Simulation summary

1. Sn₂PbCdCl₈, two-dimensional crystal: SevenNet-l3i5 (machine-learned potential) mixing enthalpy ΔH_mix with respect to PbSnCl₄ and CdSnCl₄ in the same 2D structure 1.522 meV/atom